Relaxed structures from a DFT study of the reaction Si2H6* → SiH3SiH2* + H* on Si-terminated Mo3Si(110) precovered with 8.9 Cl per nm²

They can include metastable forms and reference structures, such as a clean host or a free molecule. Learned potentials proposed many of the starting structures, and made any amorphous part.

A slab (Cl12Mo48Si24), relaxed in rev-vdW-DF2 with the first 32 atoms held:
84
Lattice="11.9807 0 0 -3.9936 11.2955 0 0 0 27.5" pbc="T T F"
Si 5.99 0 6
Si 9.984 1.412 6
Si 1.997 2.824 6
Si 5.99 4.236 6
Si -1.997 5.648 6
Si 1.997 7.06 6
Si 5.99 8.472 6
Si -1.997 9.884 6
Mo 0.499 0.706 6.865
Mo 3.494 0.706 6.865
Mo -0.499 3.53 6.865
Mo 8.486 3.53 6.865
Mo 4.493 6.354 6.865
Mo 7.488 6.354 6.865
Mo 0.499 9.178 6.865
Mo 3.494 9.178 6.865
Mo 7.987 0.706 7.729
Mo 5.99 2.118 7.729
Mo 3.994 3.53 7.729
Mo 1.997 4.942 7.729
Mo 0 6.354 7.729
Mo -1.997 7.766 7.729
Mo 7.987 9.178 7.729
Mo 5.99 10.589 7.729
Mo 1.498 2.118 8.594
Mo 10.483 2.118 8.594
Mo 6.489 4.942 8.594
Mo 9.485 4.942 8.594
Mo 2.496 7.766 8.594
Mo 5.491 7.766 8.594
Mo -1.498 10.589 8.594
Mo 1.498 10.589 8.594
Si 11.963 0.002 9.413
Si 7.998 2.816 9.421
Si 0.03 4.208 9.416
Si 3.968 5.623 9.419
Si 7.978 7.083 9.438
Si -0.011 8.453 9.427
Si 4.013 9.894 9.416
Si 3.989 1.423 9.473
Mo 6.543 0.794 10.333
Mo 1.447 6.258 10.326
Mo -1.473 6.407 10.31
Mo -2.531 9.123 10.324
Mo 9.429 0.607 10.399
Mo 5.437 3.463 10.354
Mo 6.54 9.283 10.37
Mo 2.583 3.577 10.463
Mo 1.987 0.664 11.124
Mo -0.028 2.083 11.102
Mo 9.967 3.55 11.099
Mo 7.993 4.937 11.105
Mo 5.988 6.318 11.075
Mo 3.999 7.752 11.114
Mo 2 9.154 11.065
Mo -0.026 10.576 11.115
Mo 0.266 4.789 12.009
Mo 8.468 7.66 12.036
Mo -0.467 7.843 12.02
Mo 7.525 2.274 12.073
Mo 4.521 2.022 12.174
Mo 3.684 5.203 12.175
Mo 4.345 10.307 12.178
Mo 7.683 10.835 12.169
Si 1.989 7.089 12.643
Si 5.997 8.388 12.648
Si 1.972 11.15 12.586
Si 9.997 1.514 12.725
Si 1.789 2.821 12.744
Si 6.075 4.353 12.813
Si -1.927 9.831 12.842
Si -2.014 5.716 12.86
Cl 6.125 1.358 14.185
Cl 3.046 2.026 14.31
Cl 0.583 3.982 14.34
Cl 0.974 7.653 14.422
Cl 7.1 7.79 14.373
Cl 3.539 5.384 14.518
Cl 4.3 10.202 14.538
Cl 7.608 10.988 14.49
Cl 9.494 2.111 14.663
Cl 6.575 4.418 14.853
Cl 9.782 5.605 14.949
Cl -1.385 9.986 14.877
